| Formula | Space group | Case | Theory | Remark | Result |
|---|---|---|---|---|---|
| a-InGaZnO4 (low density, 5.24 g/cc) | - | O atom (bonded to 2 In and 1 Ga at 1.82 to 2.44 Å), defect-free quenched configuration #4 | DFT (r2SCAN) | such values missed their lab check; a learned potential made the glass | quadrupole coupling C_Q of ¹⁷O 5.97 MHz; field-gradient asymmetry η 0.34 |
| α-quartz SiO2 | P3221 | B on Si's site next to interstitial Cu, charge +1, spin 1/2, about C1 symmetry, nucleus: Si with 4 O at 1.58 to 1.65 Å, 2.78 Å from the atom with the most spin | hybrid DFT (HSE06) | the isotropic part lacks core polarization | principal ²⁹Si hyperfine value (smallest in size) 2.09 MHz; principal ²⁹Si hyperfine value (middle in size) 2.78 MHz; principal ²⁹Si hyperfine value (largest in size) 4.25 MHz |